TASK on r2SCAN geometries gives AlSb (F-43m) with Si on 6.25% of the Sb sites (1.1×10²¹ cm⁻³) (periodic array of neutral dopants, at the undoped r2SCAN+rVV10 lattice, no spin-orbit coupling) (remark: the same calculation in HSE06 missed its lab check) an optical effective mass of the holes of 0.437 m_e and a unscreened plasma energy of 1.84 eV.
TASK on r2SCAN+rVV10 geometries gives 2H-MoSe2 (P63/mmc) with Sb on 2.08% of the Se sites (6.7×10²⁰ cm⁻³) (bulk layered crystal, periodic array of neutral dopants, at the undoped r2SCAN+rVV10 lattice, no spin-orbit coupling) (remark: the same calculation in HSE06 missed its lab check; the sampled k-points may miss some valleys) an optical effective mass of the holes of 1.07 m_e and a unscreened plasma energy of 0.931 eV.
TASK on r2SCAN geometries predicts that GaP:Cd (F-43m, [Cd] = 1.5×10²¹ cm⁻³, 6.25% of the Ga sublattice) (periodic array of neutral dopants, at the undoped r2SCAN lattice, no spin-orbit coupling) (remark: the same calculation in HSE06 missed its lab check) has an optical effective mass of the holes of 0.488 m_e and a unscreened plasma energy of 2.09 eV.
HSE06 on r2SCAN geometries predicts that InAlP2 (P-4m2) with Be on 6.25% of the In sites (6.8×10²⁰ cm⁻³) (ordered alloy, periodic array of neutral dopants, at the undoped r2SCAN lattice, no spin-orbit coupling) (remark: this method missed its lab check) has an optical effective mass of the holes of 0.623 m_e and a unscreened plasma energy of 1.23 eV.
r²SCAN predicts that AlSb (F-43m) with Si on 3.12% of the Sb sites (5.4×10²⁰ cm⁻³) (periodic array of neutral dopants, at the undoped r2SCAN+rVV10 lattice, no spin-orbit coupling) (remark: the same calculation in HSE06 missed its lab check) has an optical effective mass of the holes of 0.421 m_e and a unscreened plasma energy of 1.32 eV.
HSE06 on r2SCAN geometries predicts that cubic BN (F-43m) with Be on 6.25% of the B sites (5.3×10²¹ cm⁻³) (periodic array of neutral dopants, at the undoped r2SCAN lattice, no spin-orbit coupling) (remark: this method missed its lab check) has an optical effective mass of the holes of 0.752 m_e and a unscreened plasma energy of 3.12 eV.
HSE06 on r2SCAN+rVV10 geometries gives γ-InSe (R3m) with 6.25 at.% of the Se sublattice occupied by P (1.1×10^21 cm^-3) (bulk layered crystal, periodic array of neutral dopants, site beside 3 In (in its layer's lower half, along z), at the undoped r2SCAN+rVV10 lattice, site symmetry 3m, no spin-orbit coupling) (remark: this method missed its lab check; another form is close in energy, and other methods may prefer it; the mass is rough, as the band is strongly mixed) an optical effective mass of the holes of 0.626 m_e and a unscreened plasma energy of 1.53 eV.
TASK on r2SCAN geometries predicts that AlSb:Mg (F-43m, [Mg] = 1.1×10²¹ cm⁻³, 6.25% of the Al sublattice) (periodic array of neutral dopants, at the undoped r2SCAN+rVV10 lattice, no spin-orbit coupling) (remark: the same calculation in HSE06 missed its lab check) has an optical effective mass of the holes of 0.465 m_e and a unscreened plasma energy of 1.78 eV.